Within r2SCAN, oxygen vacancy (V_O) close to the interface between amorphous Al2O3 and amorphous SiO2 (interface 1, depth 4.4 Å into a-Al2O3, 3 aluminum neighbors) (remark: one site in one model; one charge is only metastable; the glass itself may hold the carrier; the same calculation in HSE06 missed its lab check) is found to have a transition level above valence band of amorphous Al2O3 (0/-1) of 4.54 eV, a transition level above valence band of amorphous Al2O3 (0/-2) of 4.49 eV and a transition level above valence band of amorphous Al2O3 (-1/-2) of 4.44 eV.